Simulation summary

## ScMgBi2 in R3m
r²SCAN+rVV10 results
volume: 27.8 Å³ per atom

## SrIrO3 in R-3c
r2SCAN results
volume: 12.3 Å³ per atom

## Ti6In2S in P-62m
r2SCAN results
volume: 17.4 Å³ per atom

## LiCdPuO5 in C2/c
r²SCAN+U results
volume: 14.2 Å³ per atom

## Mg6Zn5Al in Cmmm
r2SCAN results
volume: 17.7 Å³ per atom

## Na2PmBiS4 in P2/m
r2SCAN results
volume: 24.0 Å³ per atom

## FeIr4Ga3 in P4/mmm
r2SCAN results
volume: 13.8 Å³ per atom

## Sr2GaSn2 in C2/m
r2SCAN results
volume: 30.4 Å³ per atom